Simulation summary

Q: What does PBEsol+U give for HfZr2TiO8 (space group C222) (remark: doubtful: it includes the strain energy of another functional's geometry)?
A: The energy relative to the composition-weighted average of HfTi$_{3}$O$_{8}$ and HfZr$_{3}$O$_{8}$ in their C222 forms is 9.051 meV per atom.